We ran RPBE on the Bi-C pair (Bi(Ge)–C(Ge)) in diamond-cubic germanium in Fd-3m, #227 (trigonal C_3v center with net charge 0, cell parameters taken from experiment) (remark: the cell may be too small) and found that its ⟨d(C–Ge)⟩ (defect C, 3 neighbors, 64-site cell, 1 k-point) is 2.061 angstrom.